Simulation summary

Crystal, Symmetry, Functional, Bulk elastic modulus [GPa]
Au2Pt7La3, "R-3m, no. 166", r2SCAN meta-GGA, 158
BiSe2, "C2/m, no. 12", r2SCAN+rVV10, 32
Ga2PdLi, "Fm-3m, no. 225", r2SCAN meta-GGA, 101
ZnNi2Y, "Pmma, no. 51", r2SCAN meta-GGA, 100